Computed values

| Compound | System | Functional | Remark | Solution energy (taking up fluorite CeO2 and giving off monoclinic HfO2) [eV per Ce] |
|---|---|---|---|---|
| a free-standing (101) film of 6 cation layers cut from tetragonal (P42/nmc) HfO2 | indexed on a 3.6 × 3.6 × 5.2 Å cell, bare, doped with 1 Ce for Hf per 45 Å² cell, dopants in the outermost cation layer | one-shot HSE06 on r2SCAN+rVV10 orbitals and geometries | not checked against measurements; the doped film is only metastable | -0.768 |